compound & system & functional & remark & isotropic ¹³⁹La hyperfine coupling a [MHz] & axial ¹³⁹La hyperfine coupling b (A∥ = a + 2b) [MHz] \\
\hline
hexagonal La$_{2}$O$_{3}$ & complex of an aluminum substitutional on lanthanum and an oxygen interstitial, charge +1, spin 1/2, about C1 symmetry, nucleus: La with 8 O at 2.31 to 2.97 Å, 2.97 Å from the atom with the most spin & PBEsol on HSE06 geometries & the isotropic part lacks core polarization & -5.67 & -0.99 \\